Computed values

AgCdGaSiP2S2 [P-421m] by DFT-r2SCAN → density ρ 4.27 g/cm³, energy relative to the most stable decomposition products 38 meV/atom, cohesive energy (E_coh) 3.50 eV atom⁻¹
titanium tantalum carbide (Ti7TaC8) [Fm-3m] by DFT-r2SCAN → density ρ 6.19 g/cm³, energy relative to the most stable decomposition products -2 meV/atom, cohesive energy (E_coh) 7.33 eV atom⁻¹, density of states at the Fermi level 0.17 per eV per atom